Sr2ZrSnO6 [I4/m] / SevenNet-0 (machine-learned potential) (remark: without LO-TO splitting) / top optical phonon 746 cm-1
MnFePd2 intermetallic [P4/mmm, #123] / DFT-PBE (remark: not the ground state; without LO-TO splitting) / top optical phonon 232 cm-1